First-principles data

[rSCAN] half-Heusler TiPtGe (F-43m), (110) surface, 12.5 Å film: EA = 4.3 eV
[DFT-PBE] ScZnInO₄ (112̄0) (R3m, no. 160), t_film = 6.8 Å: EA = 3.3 eV
[DFT-PBEsol] HfSnS₄ (110) (Imma, no. 74), t_film = 7.7 Å: EA = 5.3 eV
[DFT-PBEsol] InGa₂As₂Sb (112̄0) (P3m1, no. 156), t_film = 6.3 Å: EA = 4.7 eV
[PBEsol+D3] Bi₂Sb₂Se₃Te₃ (Pm, no. 6), nanosheet, 2L (remark: doubtful): EA = 5.1 eV
[DFT-PBEsol] B1 PbSe (110), t_film = 15.4 Å: EA = 4.4 eV [observed: PbSe (Fm-3m): electron affinity 4.2 eV]
[DFT (LDA)] HfOS (001) (P2₁3, no. 198), t_film = 8.4 Å: EA = 3.2 eV
[DFT-PBEsol] fluorite-type SrCl₂ (110), t_film = 22.0 Å: EA = 1.5 eV
[HSEsol] WS2, neutral S vacancy in a sheet, under +1.2% of biaxial strain in its plane, 36-atom cell: EA = 4.3 eV
[DFT-PBE] BSb, thin (110)-oriented layer, film thickness ~8 Å: EA = 4.5 eV
[HSE06@PBE] anatase HfO₂ (100), t_film = 6.0 Å: EA = 1.8 eV [observed: HfO2 (phase not stated): electron affinity 2.7 eV]
[DFT-PBE] rock-salt CsCl (001) (Fm3̄m, no. 225), t_film = 14.2 Å: EA = 1.1 eV
[DFT-PBEsol] Te2GeO6 (P21/c), (010) surface, 6.9 Å film: EA = 4.0 eV
[vdW-DF-cx] BiSbSe₂Te (C2/m, no. 12), nanosheet, 1L: EA = 4.8 eV
[revPBE] ZnSe, thin (110)-oriented layer, thickness ≈ 10 Å, S substituted for the outermost Se: EA = 3.8 eV
[revPBE] MoW₃S₄Se₄, nanosheet (remark: doubtful): EA = 3.9 eV